First-principles data

compound & system & functional & remark & ΔE$_{seg}$ from a substitutional site in bulk TiSi$_{2}$ (negative = attractive) [eV] \\
\hline
substitutional Co on Si sites at the (131) twin boundary of C54-TiSi$_{2}$ & substituting on the most open Si site, one solute atom per 0.73 nm², with a the shortest axis and c the longest & r²SCAN & not checked against measurements & -1.22 \\